First-principles data

Task: estimate the RPBE//rev-vdW-DF2 result for the reaction MoO2F2* + B* → MoO2F* + BF* on Mo(110) (remark: the barrier may be too low, as DFT didn't follow the whole path; a lower minimum lies just before the saddle).
Answer: activation barrier from the separately adsorbed reactants 0.45 eV

Task: estimate the rev-vdW-DF2 result for the reaction CH3CH* + O* → CH3C* + OH* on Ru(0001) (remark: this method missed its lab check).
Answer: activation barrier from the separately adsorbed reactants 1.58 eV